rhombohedral Na3Mn3VSe8 (space group R-3m)
functional: DFT-HSE06
computed Eg: 0.00 eV

tetragonal Sr2Pt4Sn3As (space group P-4m2)
functional: DFT-r2SCAN
unscreened Drude ħω_p: 4.35 eV
minimum unscreened plasma energy over polarizations: 2.14 eV
lowest plasmon energy ħω_pl: 11.95 eV
localised surface plasmon Q factor (−ε1/ε2) for 633 nm light: 0.60
total solar absorptance of an opaque surface: 36 %
fraction of daylight transmitted by a 10-nm-thick film: 39 %

monoclinic Rb2HgMnBr6 (space group C2/m)
functional: r²SCAN+U+rVV10
conduction-band density-of-states effective mass: 0.36 m_e
CB effective density of states at room temperature: 5.4e+18 per cm³
energy distance to the next-lowest conduction band with the same spin orientation: 1.05 eV
hole eff. mass: 0.61 m_e
mh* (DOS): 1.3 m_e
hole effective density of states (Nv) at room temperature: 3.7e+19 per cm³

monoclinic Cm2BrCl5 (space group Pm)
functional: r²SCAN+rVV10 shifted to the HSE06 gap
refractive index in the long-wavelength limit: 1.96
clamped-ion dielectric permittivity ε(∞): 3.84
refractive index at a wavelength of 589 nm: 1.99
optical birefringence (λ → ∞): 0.050
589 nm birefringence: 0.055
νd: 39

triclinic C14H12MnNO3 (space group P-1)
functional: r²SCAN+rVV10 shifted to the HSE06 gap
RI at 589 nm (vibration direction 13° from a): 1.87
n(589 nm) at 39° from the b axis: 1.89
refractive index at 36° from [001] at a wavelength of 589 nm: 2.01

tetragonal TlCu4Se3 (space group P4/mmm)
functional: DFT-r2SCAN
ωp: 2.38 eV
Fermi velocity vF (rms): 3.42 ×10⁵ m/s
ρ0λ product: 31.8 ×10⁻¹⁶ Ω m²
min. plasma freq.: 1.20 eV
largest principal plasma frequency: 2.79 eV
figure of merit ρλ along the optimal transport axis: 23.2 ×10⁻¹⁶ Ω m²

Ba4Mg3Ag (space group P4/mmm)
functional: DFT-r2SCAN
Ba 5p electron count per atom (filled states): 6.0
occupied Ba 5p band center relative to the Fermi level: -14.26 eV
Ag 4d electron count per atom (filled states): 9.9
occupied Ag 4d band center relative to the Fermi level: -4.66 eV

orthorhombic SnTe (space group Pnma)
functional: r²SCAN+rVV10
C11: 50.7 GPa
C12: 3.7 GPa
C13: 12.2 GPa
C22: 65.5 GPa
C23: 29.3 GPa
C33: 31.6 GPa

cubic LaYGaAl (space group F-43m)
functional: DFT-r2SCAN
mean interband ε″ (800–2500 nm): 29

YWO4 (space group C2)
functional: r²SCAN+U shifted to the HSE06 gap
computed optical absorption onset relative to Eg: 0.24 eV
photon energy at which the direct absorption coefficient reaches 10 μm⁻¹: 1.12 eV
589 nm absorption coefficient due to k-conserving transitions: 1.7 per μm
limiting efficiency of a 0.5-micrometre-thick solar cell based on the direct absorption spectrum: 16.4 %

triclinic C14H6Ag2N2NiO10 (space group P-1)
functional: r²SCAN+rVV10
C24: 2.2 GPa
C25: 4.2 GPa
C26: -3.6 GPa
C34: 7.6 GPa
C35: 2.5 GPa
C36: 0.0 GPa

tetragonal Ta6MoIr (space group I4/mmm)
functional: DFT-r2SCAN
avg. Bader charge (Ta): 0.39 e
avg. Bader charge (Mo): -0.38 e
avg. Bader charge (Ir): -1.94 e

tetragonal Li3PuO4 (space group I4/mmm)
functional: DFT-r2SCAN
mh* (ab plane): 2.5 m_e
mh* along c: 23 m_e

YZrSbO6 (space group P-31c)
functional: DFT-r2SCAN
average QTAIM atomic volume of Y: 13.0 Å^3
average QTAIM atomic volume of Zr: 10.1 Å^3
average QTAIM atomic volume of Sb: 8.9 Å^3
average QTAIM atomic volume of O: 14.6 Å^3

monoclinic Hg2Mo2O7 (space group P2/c)
functional: r²SCAN with spin–orbit coupling
valence-band spin splitting: 0.00 meV
valence-band spin-splitting coefficient α: 0.00 eV Å
spin-orbit-induced spin splitting in the conduction band: 0.00 meV
linear spin-splitting coefficient of the conduction band: 0.00 eV Å

rhombohedral NaSn4(PO4)3 (space group R3c)
functional: DFT-r2SCAN
energy separation between the two highest valence bands: 0.00 eV